Compound & Space group & System & Method & Remark & Result \\
\hline
MoSiC2 & P63mc & - & PET-OMat-S (machine-learned potential) & - & elastic stiffness constant C$_{44}$ 56.22 GPa; highest zone-center phonon frequency of the computed cell 781.8 cm⁻¹ \\
Pt$_2$STe & - & nanosheet, two layers, turned 180°, S over Te & PBE+D3(BJ) & - & electronic density of states near the Fermi level (within about 0.2 eV) 0.468 states/eV per atom; bilayer binding energy 0.633 J m⁻² \\
monoclinic HZO & Pc & 1 + 1 superlattice & GGA-PBEsol & - & calculated VBM–CBM gap 3.97 eV \\
orthorhombic SrGaSi & Pmna & 2 + 2 superlattice & PET-OMat-S (machine-learned potential) & - & mean atomic volume 24.1 Å³/atom \\
tetragonal Fe$_2$Co$_4$MnNi & P4/mmm & 1 + 1 superlattice & MACE-MPA-0 (machine-learned potential) & - & E$_f$ 0.03 eV/atom \\
BiSbSeTe$_2$ & - & nanosheet, two layers, turned 180°, Te over Sb & HSE03 & doubtful & ionization potential 5.17 eV \\
tetragonal InGaSb$_2$ & P$\bar{4}$m2 & 2 + 2 superlattice & PET-OMat-S (machine-learned potential) & - & bulk elastic modulus 39 GPa \\
indium sulphide & - & nanosheet, two layers, turned 180°, S over S & PET-OMAD-S+D3(BJ) (machine-learned potential) & - & bilayer binding energy 0.320 J m⁻² \\
rhombohedral LiTaS$_3$ & R3c & - & GGA-PBEsol & - & density 5.097 g/cm^3; mean nearest-neighbor separation 2.383 angstrom; cell length a 6.226 angstrom; c lattice constant 16.54 angstrom; mean nearest-neighbour (NN) distance of tantalum for a coordination number of 6 2.427 angstrom \\
PtPdSi2 & Pmc21 & - & MACE-MPA-0 (machine-learned potential) & - & Voigt–Reuss–Hill shear modulus 62.73 GPa; Hill Young's modulus E$_H$ 167.2 GPa; highest zone-center phonon frequency of the computed cell 347.8 cm⁻¹ \\
HfZrS2Se2 & Pm & - & GGA-PBEsol & doubtful: it includes the strain energy of another functional's geometry & E$_f$ -1.52 eV/atom \\
HfSe2 & - & sheet & HSE06+D3(BJ)-ATM & - & calculated smallest direct gap 2.256 eV \\
BiSbSe$_2$Te & - & nanosheet, two layers, turned 180°, Se over Te & PBE+D3(BJ) & - & ionization potential 5.30 eV \\
tin(IV) sulfide & - & nanosheet, two layers, turned 180°, S over Sn & HSE06@PBE & - & calculated smallest direct gap 2.462 eV \\
Mg2ZnAs2 & P-4m2 & - & PET-OMat-S (machine-learned potential) & - & bulk elastic modulus 61 GPa \\
TaTiB4 & P6/mmm & 1 + 1 superlattice & LAK & - & electronic density of states near the Fermi level (within about 0.4 eV) 0.230 states/eV per atom \\